First-principles data

With GGA-PBE, we obtain for a free-standing 2D crystal of GeBiSbSe4 (remark: doubtful) an electron affinity of 5.54 eV.